TlBiSe₂ (space group R3̄m); AMSET without the carriers' screening of phonons (r²SCAN's bands fitted to HSE06's, with spin-orbit coupling); AMSET-calculated electron mobility μe at 600 K: 92 cm2/V·s; maximum n-type power factor at 600 K (AMSET): 13.6 μW/(cm K²); S (AMSET, ne = 10¹⁹ cm⁻³, T = 600 K): -225 uV/K; peak n-type ZT at 600 K with an assumed lattice thermal conductivity: 0.43; AMSET-calculated n-type mobility at 600 K along the axis with the second-highest mobility: 101 cm2/V·s; electron POP scattering rate at 600 K (undoped crystal): 103.7 per ps
Ag₂SiS₃ (space group P2₁/c); AMSET without the carriers' screening of phonons (r²SCAN's bands fitted to HSE06's, with spin-orbit coupling); AMSET-calculated electron mobility μe at 600 K: 29 cm2/V·s; maximum n-type power factor at 600 K (AMSET): 2.8 μW/(cm K²); S (AMSET, ne = 10¹⁹ cm⁻³, T = 600 K): -231 uV/K; peak n-type ZT at 600 K with an assumed lattice thermal conductivity: 0.15; AMSET-calculated n-type mobility at 600 K along the axis with the second-highest mobility: 29 cm2/V·s; electron POP scattering rate at 600 K (undoped crystal): 197.7 per ps
LiZnInF₆ (space group P321); AMSET without the carriers' screening of phonons (r²SCAN's bands fitted to HSE06's, with spin-orbit coupling); AMSET-calculated electron mobility μe at 600 K: 5 cm2/V·s; maximum n-type power factor at 600 K (AMSET): 1.2 μW/(cm K²); S (AMSET, ne = 10¹⁹ cm⁻³, T = 600 K): -285 uV/K; peak n-type ZT at 600 K with an assumed lattice thermal conductivity: 0.06; AMSET-calculated n-type mobility at 600 K along the axis with the second-highest mobility: 5 cm2/V·s; electron POP scattering rate at 600 K (undoped crystal): 590.6 per ps
Mg₄CdSe₅ (space group P3m1); AMSET without the carriers' screening of phonons (r²SCAN's bands fitted to HSE06's, with spin-orbit coupling); AMSET-calculated electron mobility μe at 600 K: 37 cm2/V·s; maximum n-type power factor at 600 K (AMSET): 1.8 μW/(cm K²); S (AMSET, ne = 10¹⁹ cm⁻³, T = 600 K): -196 uV/K; peak n-type ZT at 600 K with an assumed lattice thermal conductivity: 0.10; AMSET-calculated n-type mobility at 600 K along the axis with the second-highest mobility: 53 cm2/V·s; electron POP scattering rate at 600 K (undoped crystal): 150.4 per ps
Rb₂SeS₂ (space group Cmc2₁); AMSET without the carriers' screening of phonons (r²SCAN's bands fitted to HSE06's, with spin-orbit coupling); AMSET-calculated electron mobility μe at 600 K: 7 cm2/V·s; maximum n-type power factor at 600 K (AMSET): 4.1 μW/(cm K²); S (AMSET, ne = 10¹⁹ cm⁻³, T = 600 K): -386 uV/K; peak n-type ZT at 600 K with an assumed lattice thermal conductivity: 0.21; AMSET-calculated n-type mobility at 600 K along the axis with the second-highest mobility: 7 cm2/V·s; electron POP scattering rate at 600 K (undoped crystal): 407.4 per ps
Rb₂ZrTe₃ (space group P2₁/c); AMSET without the carriers' screening of phonons (r²SCAN's bands fitted to HSE06's, with spin-orbit coupling); AMSET-calculated electron mobility μe at 600 K: 7 cm2/V·s; maximum n-type power factor at 600 K (AMSET): 4.2 μW/(cm K²); S (AMSET, ne = 10¹⁹ cm⁻³, T = 600 K): -394 uV/K; peak n-type ZT at 600 K with an assumed lattice thermal conductivity: 0.22; AMSET-calculated n-type mobility at 600 K along the axis with the second-highest mobility: 2 cm2/V·s; electron POP scattering rate at 600 K (undoped crystal): 321.3 per ps
HfSnO4 (space group P2/c), temperature: 600, bands: hse06, carriers: electrons, doping: 19; AMSET without the carriers' screening of phonons (r²SCAN's bands fitted to HSE06's, with spin-orbit coupling); AMSET-calculated electron mobility μe at 600 K: 16 cm2/V·s; AMSET-calculated n-type mobility at 600 K along the axis with the second-highest mobility: 19 cm2/V·s; polar optical phonon (POP) fraction of intrinsic electron scattering at 600 K: 97 %; electron POP scattering rate at 600 K (undoped crystal): 209.4 per ps; AMSET carrier mobility at an n-type doping level of 10¹⁹ cm⁻³ and T = 600 K: 13 cm2/V·s; electrical conductivity σ calculated with AMSET for 10¹⁹ cm⁻³ electron doping at 600 K: 21 S/cm
Bi₂AlSe₄Br (space group C2/m); AMSET without the carriers' screening of phonons (r²SCAN's bands fitted to HSE06's, with spin-orbit coupling); AMSET-calculated electron mobility μe at 600 K: 12 cm2/V·s; maximum n-type power factor at 600 K (AMSET): 6.6 μW/(cm K²); S (AMSET, ne = 10¹⁹ cm⁻³, T = 600 K): -382 uV/K; peak n-type ZT at 600 K with an assumed lattice thermal conductivity: 0.32; AMSET-calculated n-type mobility at 600 K along the axis with the second-highest mobility: 8 cm2/V·s; electron POP scattering rate at 600 K (undoped crystal): 249.8 per ps